First-principles data

According to r2SCAN meta-GGA, KInTi2O6 (No. 15) has a c-axis hole mass m_h,c of 4.2 m_e, a b-axis hole effective mass of 7.6 m_e and a hole effective mass along a* of 14 m_e.